Simulation summary

According to a mean-field microkinetic model on optB88-vdW//rev-vdW-DF2 (worse than guessing on published processes), thermal ALD of MoSi2 on Si-terminated tetragonal MoSi2(112) from Mo(N(CH3)2)4, then SiCl4, then H2 (doses: 10 Pa for 2 s then 100 Pa for 10 s then 100 Pa for 10 s, with 5 s purges) (remark: this model missed its lab check; growth from the precursor alone may be false; the model has no sink for the precursor's carbon, so any that stays limits growth; unlimited, CVD-like growth from an endless supply of gas, off the film's composition, with solid Mo2C favoured) has a net Mo growth per cycle (200 °C) of 1.7 atoms/nm², a net Mo growth per cycle (300 °C) of 100 atoms/nm², a net Si growth per cycle (300 °C) of 0.00 atoms/nm², a net Mo growth per cycle (400 °C) of 6000 atoms/nm² and a net Si growth per cycle (400 °C) of 0.22 atoms/nm².
According to a mean-field microkinetic model on RPBE//rev-vdW-DF2 (worse than guessing on published processes), thermal ALD of Mo on Mo(110) from MoCp2Cl2, then H2O2 (doses: 10 Pa for 2 s then 100 Pa for 10 s, with 5 s purges) (remark: this model missed its lab check; the precursor already loosens a ligand as it lands; the model has no sink for the precursor's carbon, so any that stays limits growth; saturation is unsure, as dense layers rebuild the surface; no growth of Mo, with solid Mo4O11 favoured; that may be false, as this functional puts deposition too far uphill) has a net Mo growth per cycle (200 °C) of 0.00 atoms/nm², a net Mo growth per cycle (300 °C) of 0.00 atoms/nm² and a net Mo growth per cycle (400 °C) of 0.00 atoms/nm².
At the level of a mean-field microkinetic model on RPBE//rev-vdW-DF2 (worse than guessing on published processes), thermal-mode ALD of Mo$_5$Si$_3$, step 1 MoI$_4$, step 2 SiH$_4$, on the Si-terminated Mo$_5$Si$_3$(110) growth surface (doses: 10 Pa for 2 s then 100 Pa for 10 s, with 5 s purges) (remark: this model missed its lab check; growth from the precursor alone may be false; some by-products' volatility is assumed; unlimited, CVD-like growth from an endless supply of gas, off the film's composition) shows a net Mo growth per cycle (400 °C) of 4.1 atoms/nm² and a net Si growth per cycle (400 °C) of 8.3 atoms/nm².